According to r2SCAN meta-GGA, tetragonal Al3AsN2 (I-4m2) has a mass density of 3.725 g cm⁻³, a mean NN distance of 2.020 Å, an a-axis lattice constant of 3.433 Å, a lattice parameter c of 13.91 Å and an average Al-site bond length (first coordination sphere) of 1.960 Å. According to r2SCAN meta-GGA, monoclinic C2Mo2N4Nb3W (Cm) has a mass density of 9.594 g cm⁻³, a mean NN distance of 2.187 Å, an a-axis lattice constant of 12.60 Å, a b-axis lattice constant of 2.909 Å, a lattice parameter c of 7.662 Å and an interaxial angle β in the conventional cell of 115.2 deg. According to HSE06 hybrid DFT, tetragonal Al2BiLuO6 (P4/mmm) has a mass density of 8.742 g cm⁻³, a mean NN distance of 2.001 Å, an a-axis lattice constant of 5.237 Å, a lattice parameter c of 3.698 Å and an average nearest-neighbor distance at the 12-coordinate Bi site of 2.636 Å. According to r2SCAN meta-GGA, rhombohedral Fe3SSe3 (R-3m) has a mass density of 5.369 g cm⁻³, a mean NN distance of 2.370 Å, an a-axis lattice constant of 7.234 Å, a lattice parameter c of 17.87 Å and an average Fe-site bond length (first coordination sphere) of 2.458 Å. According to r2SCAN meta-GGA, cubic AgCuF3 (Pm-3m) (remark: doubtful) has a mass density of 6.192 g cm⁻³. According to DFT (PBEsol), Gd2Zn2Cu (C2/m) has a mass density of 8.340 g cm⁻³, a mean NN distance of 2.660 Å, an a-axis lattice constant of 9.912 Å, a b-axis lattice constant of 4.377 Å, a lattice parameter c of 10.47 Å and an interaxial angle β in the conventional cell of 116.8 deg. According to r2SCAN meta-GGA, TiV4Pt3 (Cmmm) has a mass density of 12.09 g cm⁻³, a mean NN distance of 2.659 Å, an a-axis lattice constant of 7.423 Å, a b-axis lattice constant of 8.032 Å, a lattice parameter c of 3.855 Å and an average nearest-neighbor distance at the 12-coordinate V site of 2.734 Å. At the r2SCAN meta-GGA level, tetragonal Au5MgSn (P4/mmm) shows a mass density of 13.81 g cm⁻³, a mean NN distance of 2.869 Å, an a-axis lattice constant of 4.063 Å, a lattice parameter c of 8.218 Å and an average Au-site bond length (first coordination sphere) of 2.890 Å. According to DFT (PBEsol), cubic CoNi (Pm-3m) has a mass density of 9.278 g cm⁻³, a mean NN distance of 2.391 Å, an a-axis lattice constant of 2.761 Å and a minimum pair distance r_min around Ni sites of 2.391 Å. At the r2SCAN meta-GGA level, monoclinic Ni5V (C2/m) shows a mass density of 8.889 g cm⁻³, a mean NN distance of 2.449 Å, an a-axis lattice constant of 7.893 Å, a b-axis lattice constant of 3.458 Å, a lattice parameter c of 4.984 Å and an interaxial angle β in the conventional cell of 108.9 deg. At the DFT (PBEsol) level, Zn4GeSTe4 (I4mm) shows a mass density of 6.339 g cm⁻³, a mean NN distance of 2.607 Å, an a-axis lattice constant of 3.881 Å, a lattice parameter c of 30.49 Å and an average nearest-neighbor distance at the 6-coordinate Zn site of 2.881 Å. At the r2SCAN meta-GGA level, tetragonal AgHRaS (P4/nmm) shows a mass density of 6.801 g cm⁻³, a mean NN distance of 2.709 Å, an a-axis lattice constant of 4.340 Å, a lattice parameter c of 9.514 Å and an average nearest-neighbor distance at the 8-coordinate H site of 2.898 Å. At the r2SCAN meta-GGA level, orthorhombic AlIrO4 (Cmmm) shows a mass density of 7.976 g cm⁻³ and a mean NN distance of 1.910 Å. According to DFT (PBEsol), orthorhombic CdO4V2 (Cmcm) (remark: not the ground state) has a mass density of 6.648 g cm⁻³, a mean NN distance of 2.003 Å and an average nearest-neighbor distance at the 6-coordinate Cd site of 2.321 Å. As measured, CdO4V2 (Fd-3m) has a density of 5500 kg/m³. According to r2SCAN meta-GGA, NbW2 (Fd-3m) has a mass density of 14.60 g cm⁻³, a mean NN distance of 2.798 Å, an a-axis lattice constant of 7.484 Å and an average nearest-neighbor distance at the 16-coordinate Nb site of 3.137 Å. At the DFT (PBEsol) level, tetragonal Cd2SbZr (I-4m2) shows a mass density of 8.516 g cm⁻³, a mean NN distance of 3.008 Å, an a-axis lattice constant of 4.255 Å, a lattice parameter c of 9.432 Å and an average nearest-neighbor distance at the 12-coordinate Cd site of 3.120 Å.